Q: What does r²SCAN give for 90° Shockley partial dislocation with an Li interstitial in Si [No. 227] (Burgers vector 1/6⟨112⟩, line along ⟨110⟩, glide plane (111), core structure: glide set, with the double-period reconstruction, one defect per 15.4 Å of line) (remark: this method missed its lab check)?
A: The segregation energy to the dislocation for charge state +1, sign chosen so that positive means attraction is 0.33 eV.

Q: What does r2SCAN+rVV10 on rev-vdW-DF2 geometries give for an ordered monolayer of the phosphonic acid C12H27O3P (R-PO(OH)2 → RPO3* + H2, R = dodecyl) on clean Al(111) (3.63 molecules per square nanometre, with 1 in the computational cell) (remark: not checked against measurements)?
A: The bare-substrate work function is 4.17 eV.

Q: What does r2SCAN-D4//ωB97X-D3(BJ) give for the gas-phase dissociative ionization e⁻ + SiMe(NMe2)3 → SiMe(NMe2)2 + NMe2⁺ (rearranged) + 2 e⁻ (remark: not checked against measurements)?
A: The thermodynamic threshold energy at 0 K is 9.78 eV.

Task: estimate the DD-r2SCAN result for As incorporated on the O sublattice (As_O) in α-Al2O3 (spin magnetic moments of 1 and 0 μB in charge states +2 and +1, respectively) (remark: one charge is never the lowest (negative U); such values missed their lab check).
Answer: relaxation energy in charge state +2, from the equilibrium geometry of charge state +1 1.44 eV, electron–phonon coupling strength (Huang–Rhys factor) in charge state +2, from the geometry of charge state +1 29, effective phonon energy ħΩ in charge state +2, along the +2/+1 configuration coordinate 42 meV, relaxation energy in charge state +1, from the equilibrium geometry of charge state +2 1.55 eV, electron–phonon coupling strength (Huang–Rhys factor) in charge state +1, from the geometry of charge state +2 32 and effective phonon energy ħΩ in charge state +1, along the +2/+1 configuration coordinate 41 meV

Task: estimate the r2SCAN+rVV10 result for a free-standing (111) slab of polar orthorhombic (Pca21) Hf0.5Zr0.5O2 with 10 cation layers (P ∥ c, alternating Hf/Zr planes, 4 H2O(ads) per face and 1 H⁺ moved (P+ face → P− face) per 45 Å²) (remark: not checked against measurements).
Answer: effective coordination number (ECoN) of cation layer 7 from the positive polar face 6.8, effective coordination number (ECoN) of cation layer 8 from the positive polar face 6.8, effective coordination number (ECoN) of cation layer 9 from the positive polar face 6.7 and effective coordination number (ECoN) of cation layer 10 from the positive polar face 6.7

Task: estimate the HSE result for As replacing Ga near the interface of Al2O3 on As-terminated In0.5Ga0.5As(001) (5.4 Å into the In0.5Ga0.5As from interface 2, lower As-terminated (001) In0.5Ga0.5As surface against Al2O3, 4 As nearest neighbours) (remark: one site in one model; this method missed its lab check).
Answer: E_T,vert(+2→+1) − E_V(In0.5Ga0.5As) 0.25 eV, E_relax after vertical transition (+2 → +1) 0.19 eV, E_T,vert(+1→+2) − E_V(In0.5Ga0.5As) -0.16 eV, E_relax after vertical transition (+1 → +2) 0.22 eV and mass-weighted displacement ΔQ between charge states +2 and +1 3.6 amu^½ Å

Task: estimate the PBEsol ΔSCF on r2SCAN+rVV10 geometries result for an N atom (bonded to 2 C and Hf, and to In of the surface; one of 2 alike) of intact adsorbed Hf(NMe2)4 on bare bixbyite In2O3(111) (coverage 0.56 per nm²) (remark: not checked against measurements).
Answer: shift of the nitrogen 1s binding energy from that of nitrogen bonded to 2 C and one Hf in tetrakis(dimethylamino)hafnium vapour 0.72 eV

Task: estimate the r²SCAN result for wurtzite Al0.67Sc0.33N containing 16.7 at.% yttrium relative to total cations (+3% biaxially strained (0001) film, disorder represented by a single Al24Sc16Y8N48 SQS, concerted polarization flip through the flat-layered hexagonal structure).
Answer: ½ΔP on switching, c-axis component 67.0 μC/cm²